First-principles data

HSE06 gives Zn8S5Te3 (space group Cm) a formation energy of -0.78 eV atom⁻¹.